Calculated properties

* monoclinic Sn2SiGe7 (space group Cm): r²SCAN ΔH_mix relative to SnGe4 (C2/m) and SnSi4 (C2/m) 5.269 meV per atom